We ran RPBE//r2SCAN+rVV10 on the reaction Si-H* + Ir(acac)3 → Si-Ir(acac)2* + Hacac (ligand exchange on a hydrogen-ended surface) on Si(100)-2×1 with both atoms of every dimer capped by a single H (cell cross-section 1.18 nm² parallel to the surface) (remark: not checked against measurements; crowded by its periodic images) and found that its activation barrier (from the adsorbed state) is 2.45 eV, its reverse barrier (from the adsorbed products) is 0.92 eV and its overall barrier (largest rise from any state to a later one, desorption included) is 3.04 eV.
We ran ωB97M-V//r2SCAN+rVV10 with a CCSD(T) cluster correction on the etch step (*O)3Si(OH) + HCl(g) → (*O)2SiCl(OH) + *OH (HCl breaking the Si-O back bond) on hydroxylated (101) surface of α-cristobalite SiO₂ with 4.9 single silanol groups nm⁻² (simulation cell with a 1.63 nm² cross-section parallel to the surface) (remark: r2SCAN+rVV10 missed its lab check on barriers) and found that its activation barrier (from the adsorbed state) is 1.40 eV, its transition-state energy (relative to the separated reactants) is 1.08 eV, its reverse barrier is 0.13 eV and its overall barrier (largest rise from any state to a later one) is 1.40 eV.